Computed values

15R-zinc sulphide, input structure: variant 2 in space group R3m | PW91 (remark: doubtful: it includes the strain energy of another functional's geometry) | energy relative to the R3m (form 1) structure 0.82 meV/atom